{"compound": "SrCaAsCl", "space_group": "R-3m", "method": "r2SCAN+rVV10", "mass per unit volume [g/cm3]": 3.49, "formation energy ΔEcp relative to the most competing phases [meV atom⁻¹]": 30, "cohesive energy [eV per atom]": 4.09}
{"compound": "orthorhombic UTc₂", "space_group": "Cmcm", "method": "r²SCAN", "maximum local magnetic moment [Bohr magnetons]": 1.67, "Js [T]": 0.37, "magnitude of the spin polarisation of the Fermi-level density of states [%]": 33, "energy of the lowest non-ferromagnetic order relative to the ferromagnetic state [meV per magnetic atom]": 27}
{"compound": "Zr5RuSb2", "space_group": "I4/mcm", "method": "r²SCAN", "mass per unit volume [g/cm3]": 7.66, "formation energy ΔEcp relative to the most competing phases [meV atom⁻¹]": 74, "cohesive energy [eV per atom]": 5.64, "density of states at the Fermi level [per eV per atom]": 0.96}
{"compound": "hexagonal CoWN₂", "space_group": "P6₃mc", "method": "r²SCAN", "mass per unit volume [g/cm3]": 10.86, "formation energy ΔEcp relative to the most competing phases [meV atom⁻¹]": 106, "cohesive energy [eV per atom]": 5.82, "density of states at the Fermi level [per eV per atom]": 0.15}
{"compound": "monoclinic CaPb₂TeO₆", "space_group": "C2/c", "method": "r²SCAN", "heat of formation [eV per atom]": -1.72}
{"compound": "LaPt2H2", "space_group": "P6/mmm", "method": "r²SCAN", "magnetization M [μ_B/atom]": 0.00}
{"compound": "monoclinic RbBi₂F₇", "space_group": "C2/m", "method": "r²SCAN", "atomic volume [Å³/atom]": 17.7}
{"compound": "CuGaI4", "space_group": "Pc", "method": "HSE06", "computed bandgap [eV]": 2.85}
{"compound": "rhombohedral lithium hexahydroxoplatinate(IV)", "space_group": "R-3", "method": "HSE06", "computed Eg (direct) [eV]": 4.74}
{"compound": "monoclinic cesium tetrachloroferrate(III)", "space_group": "P2₁/c", "measured": "CsFeCl4 (BaSO4 type, Pnma): density 2.74 g/cm³ (single crystal)", "method": "r2SCAN+U+rVV10", "mass per unit volume [g/cm3]": 3.30}
{"compound": "orthorhombic YMg₂Co₂", "space_group": "Cmcm", "method": "r²SCAN", "maximum local magnetic moment [Bohr magnetons]": 1.85, "Js [T]": 0.00, "magnitude of the spin polarisation of the Fermi-level density of states [%]": 0.0, "energy of the lowest non-ferromagnetic order relative to the ferromagnetic state [meV per magnetic atom]": -3}
{"compound": "rhombohedral Gd₂Al₃Si", "space_group": "R-3m", "method": "r²SCAN", "mass per unit volume [g/cm3]": 5.97, "formation energy ΔEcp relative to the most competing phases [meV atom⁻¹]": 59, "cohesive energy [eV per atom]": 4.47, "density of states at the Fermi level [per eV per atom]": 0.35}